{"compound": "HfTi2N2", "space_group": "Immm", "method": "DFT (PBEsol)", "atomic volume [Å³/atom]": 12.1}